| Crystal | Space group | Case | Method | Result |
|---|---|---|---|---|
| Pd3AuSn2Sb6(0001) surface | R-3, #148 | 11.3 Å slab | HSE06 | density of states within about 0.2 eV of the Fermi level 0.341 states/eV per atom |
| Y2Ta2C3 | P-1, #2 | neutral missing C atom (V_{C}) (next to 3 Ta and 3 Y), periodic cell with 35 atoms | PBEsol | density of states within about 0.4 eV of the Fermi level 0.483 states/eV per atom |
| AgMnInTe3 | P1, #1 | neutral missing Ag atom (V_{Ag}), 36-site supercell, all Δμ = 0 relative to the elemental phases | r²SCAN | formation energy 0.80 eV |
| BaSr5O6 | C2/m, #12 | S-for-O substitution (S_{O}) (site 1 of 2), 1 of 18 replaced | HSE06 | computed widest gap near the Fermi level 4.118 eV; computed gap between filled and empty levels 4.118 eV |